First-principles data

When trigonal As2Bi4Se3 in P-3m1 is calculated with r2SCAN+rVV10, quasi-harmonic to first order, the mean linear CTE (300–1000 K, r2SCAN) is 16.8 ppm/°C, the isochoric temperature derivative of pressure at 300 K from r2SCAN is 1.93 MPa/K, the mode-averaged Grüneisen parameter at 300 K calculated with the r²SCAN functional is 1.34 and the r²SCAN orientation-averaged coefficient of linear thermal expansion at 300 K is 16.6 ppm/°C.
We ran r2SCAN+rVV10, quasi-harmonic to first order on tetragonal Al11Cu4Mn13Te32 in P-4 and found that its mean linear CTE (300–1000 K, r2SCAN) is 6.7 ppm/°C, its isochoric temperature derivative of pressure at 300 K from r2SCAN is 0.72 MPa/K, its mode-averaged Grüneisen parameter at 300 K calculated with the r²SCAN functional is 0.55 and its orientationally averaged coefficient of linear thermal expansion α at 300 K from r2SCAN with van der Waals interactions is 6.1 ppm/°C.
We ran r2SCAN+rVV10, quasi-harmonic to first order on rhombohedral Ag2AsSc3Te4 in R-3m and found that its mean linear CTE (300–1000 K, r2SCAN) is 12.3 ppm/°C, its isochoric temperature derivative of pressure at 300 K from r2SCAN is 2.08 MPa/K, its mode-averaged Grüneisen parameter at 300 K calculated with the r²SCAN functional is 1.39 and its r²SCAN orientation-averaged coefficient of linear thermal expansion at 300 K is 11.9 ppm/°C.